Q: What does HSE06 at r2SCAN's lattice give for the O–Mg complex (OC–MgC) in cubic carbon in Fd3̄m (charge -2, Cs symmetry, atom: the defect's O, with 2 C and 1 Mg as neighbours)?
A: The single-atom (Einstein) wavenumber (stiffest axis, with all other atoms held) is 1007 cm-1.

Task: estimate the r2SCAN result for the O–Ti complex (Oᵢ–Ti_{In}) in cubic indium sesquioxide (charge -1, C1 symmetry, atom: the defect's O, with 1 Ti, 2 In and 4 O as neighbours).
Answer: single-atom (Einstein) wavenumber (stiffest axis, with all other atoms held) 696 cm-1, single-atom (Einstein) wavenumber (middle axis, with all other atoms held) 521 cm-1 and single-atom (Einstein) wavenumber (softest axis, with all other atoms held) 258 cm-1

Q: What does r2SCAN give for a N atom occupying an O lattice site (NO) in polar orthorhombic hafnium dioxide in Pca2₁ (charge +2, at a 3-fold site of O, C1 symmetry, atom: the defect's N, with 1 O and 2 Hf as neighbours)?
A: The single-atom (Einstein) wavenumber (stiffest axis, with all other atoms held) is 760 cm-1, the single-atom (Einstein) wavenumber (middle axis, with all other atoms held) is 665 cm-1 and the single-atom (Einstein) wavenumber (softest axis, with all other atoms held) is 343 cm-1.

Task: estimate the HSE06 at r2SCAN's lattice result for the O–C complex (ON–CB) in c-boron nitride (charge 0, C3v symmetry, atom: the defect's C, with 3 N as neighbours).
Answer: single-atom (Einstein) wavenumber (stiffest axis, with all other atoms held, 96-site cell, one k-point) 1065 cm-1